* BeB2O4 [R-3], Na in an interstitial position: the study of a defect (r2SCAN, against HSE06's band edges, with one trapped carrier's self-interaction removed) formation energy of the defect with the Fermi level at mid-gap, under growth conditions that favour it 2.41 eV, interstitial incorporation energy of sodium from its elemental phase, with the Fermi level at the centre of the band gap 0.96 eV
* MgZn2BeO4 [I-42m]: HSE calculated VBM–CBM gap 4.0 eV
* BaPb2As2 [R-3m]: vdW-DF3-opt2 vacuum-level shift from one side of a freestanding layer to the other 0.00 eV
* KPt2In2 [I4/mmm], face: (0 0 1): r2SCAN+rVV10 (remark: with most of the surface rearranged) proportion of the equilibrium crystal habit covered by {001} faces 27 %
* Zr20PbBiSb12N2 [P31m]: r²SCAN theoretical density 7.98 g/cm^3, energy above the lowest-energy combination of other phases 92 meV atom⁻¹, cohesive energy E_c 5.24 eV per atom, density of states at the Fermi energy 0.65 per eV per atom
* Y4Ni3Si [Pmm2]: r²SCAN V/N 21 Å³/atom
* Pt2Pb2Te [P6_3mc]: r²SCAN theoretical density 12.74 g/cm^3, cohesive energy E_c 4.09 eV per atom, density of states at the Fermi energy 0.463 per eV per atom
* LiNiAu6 [Fm-3m]: r²SCAN shear modulus 28 GPa, tensile modulus 78 GPa
* CdBeTe2 [I-42d]: r2SCAN+rVV10 theoretical density 5.63 g/cm^3, cohesive energy E_c 3.03 eV per atom
* Ba3Y2Hf2Si16N28 [P3m1]: r²SCAN theoretical density 4.93 g/cm^3, energy above the lowest-energy combination of other phases 37 meV atom⁻¹, cohesive energy E_c 6.04 eV per atom
* AuTi3Cl5 [Cm]: rev-vdW-DF2 theoretical density 5.06 g/cm^3, energy above the lowest-energy combination of other phases 163 meV atom⁻¹
* C40 TiSi2 [P6222], (10-11) surface: r²SCAN (remark: on (10−11), next to Ti) dissociative adsorption barrier of gas-phase H2 (r2SCAN) 0.12 eV, dissociation barrier of adsorbed H2 (r2SCAN) 0.33 eV, E_TS for H2 dissociation in r2SCAN 0.12 eV
* Na8GdGa4AlGe6O24(BH4)2 [P-4]: r²SCAN (remark: the magnetic order is undecided) total magnetic moment per atom 0.1 Bohr magnetons per atom
* NiIr2Sn6 [Immm]: r²SCAN theoretical density 10.16 g/cm^3, energy above the lowest-energy combination of other phases -4 meV atom⁻¹, cohesive energy E_c 4.52 eV per atom, density of states at the Fermi energy 0.29 per eV per atom
* ordered Ge0.4375Si0.5625 [P1]: r²SCAN V/N 21 Å³/atom
* Bi2S [P-3m1]: r2SCAN+rVV10 theoretical density 8.27 g/cm^3, energy above the lowest-energy combination of other phases 49 meV atom⁻¹, cohesive energy E_c 2.93 eV per atom, density of states at the Fermi energy 0.11 per eV per atom
* Sr2TiVO6 [I4/mmm]: HSE calculated VBM–CBM gap 1.9 eV
* Mg2Zn16P6Se9 [F222]: DD-RSH-CAM with spin-orbit coupling calculated VBM–CBM gap 2.2 eV
* ScTiNiSi2 [C2/m]: r²SCAN ΔH_f -0.8 eV per atom
* Nb10O23 [C2/m]: r²SCAN ΔH_f -2.8 eV per atom
* Dy2Pd2O7 [Fd-3m]: r²SCAN ΔH_f -2.2 eV per atom
* Li2PrAlO4 [I-42m], H in an interstitial position: r²SCAN (remark: 4f moments left out) binding energy of an extra hydrogen atom to the host lattice -2.64 eV, ΔV_rel(H_i) 2.6 Å^3, change in the cell's net magnetic moment due to a single hydrogen interstitial 1 μB
* Sr3MgCdSb2Te2 [P3m1]: r2SCAN+rVV10 V/N 33 Å³/atom
* ZrIrAu(110) surface [Cmcm]: r²SCAN E_surf 1.4 J m⁻²